DFT results

compound; symmetry; case; functional; remark; result
Y2IrRh3Ge4; C222; Bi substituting for Ge (next to 1 Ge and 4 Rh), 1 in 12; optB88-vdW; doubtful: it includes the strain energy of another functional's geometry; substitutional energy 2.04 eV
monoclinic Mg2Au3Ag4; #12; -; DFT-r2SCAN; -; shortest interatomic distance 2.824 Å
cubic Mn4CuS8; #216; (001) face, 13.8 Å slab; PET-OMat-S (machine-learned potential); not the ground state; γ_surf 0.35 J m⁻²
trigonal Hf2Nb4CN5; #156; neutral nitrogen monovacancy (site 1 of 5), 48-atom cell, μ_i = μ_i(pure element); PET-OMAD-S (machine-learned potential); -; energy of formation 2.30 eV